Calculated properties

Formula, Symmetry, Method, Result, measured
In3 Pb1, R-3m, DFT-r2SCAN, volume 27.7 Å³ per atom, -
Ca1 Li2 Se4 Zr1, C2, DD-r2SCANH with spin-orbit coupling, excess of the least direct gap over the band gap by DD-r2SCANH 0.07 eV, -
Ir1 P1 Y1, P-6m2, DFT-r2SCAN, width of the hyperbolic range of photon energy 0.26 eV; chroma C* 19; lightness L* 78; redness a* 0.00; yellowness b* 19; least plasma energy over polarisations 2.77 eV, -
RbH (rubidium hydride), Cmcm, r2SCAN+rVV10, formation energy -0.25 eV per atom, RbH (Fm-3m): formation enthalpy = -52 kJ/mol (298 K)